Simulation summary

Task: estimate the rev-vdW-DF2 result for Zn-doped Mo(100) (one substitutional dopant, site 4.6 Å below the surface).
Answer: vertical position of Zn above the clean surface's outermost atoms -4.60 Å, Zn off-centering distance 0.01 Å, nearest-neighbor Zn–Mo distance 2.75 Å, Bader effective charge of Zn -0.16 e and largest atomic displacement in the host lattice 0.07 Å

Q: What does rev-vdW-DF2 give for one Zn atom replacing one Al atom 4.7 Å under the Al-terminated (001) face of theta-phase CuAl₂?
A: The vertical position of Zn above the clean surface's outermost atoms is -4.69 Å, the Zn off-centering distance is 0.01 Å, the nearest-neighbor Zn–Cu distance is 2.59 Å, the nearest-neighbor Zn–Al distance is 2.70 Å, the Bader effective charge of Zn is -0.13 e and the largest atomic displacement in the host lattice is 0.05 Å.

Task: estimate the rev-vdW-DF2 result for substitutional Zn at the Al site 2.5 Å below the Al/Sc-terminated Al₃Sc(111) surface.
Answer: vertical position of Zn above the clean surface's outermost atoms -2.51 Å, Zn off-centering distance 0.00 Å, nearest-neighbor Zn–Al distance 2.83 Å, nearest-neighbor Zn–Sc distance 2.84 Å, Bader effective charge of Zn -0.74 e and largest atomic displacement in the host lattice 0.02 Å

Task: estimate the rev-vdW-DF2 result for the (112) slab of tetragonal MoSi₂ with one Zn atom substituted at the Mo site 5.0 Å below its Si-terminated surface.
Answer: vertical position of Zn above the clean surface's outermost atoms -5.01 Å, Zn off-centering distance 0.03 Å, nearest-neighbor Zn–Si distance 2.64 Å, nearest-neighbor Zn–Mo distance 3.18 Å, Bader effective charge of Zn 0.20 e and largest atomic displacement in the host lattice 0.19 Å

Task: estimate the rev-vdW-DF2 result for Zn in place of one Co atom 0.9 Å below the Co/Si-terminated CoSi(100) surface (Zn relaxes off the site).
Answer: vertical position of Zn above the clean surface's outermost atoms 0.58 Å, Zn off-centering distance 1.44 Å, nearest-neighbor Zn–Si distance 2.41 Å, nearest-neighbor Zn–Co distance 2.58 Å, Bader effective charge of Zn 0.20 e and largest atomic displacement in the host lattice 0.25 Å